DFT results

## cubic CoMnLiSb (space group F-43m, no. 216)
PBE results
max. atomic moment: 3.43 Bohr magnetons
Js: 0.84 T
absolute spin polarisation at the Fermi level: 100 %
FM stabilisation energy against the most favourable competing order: 82 meV per magnetic atom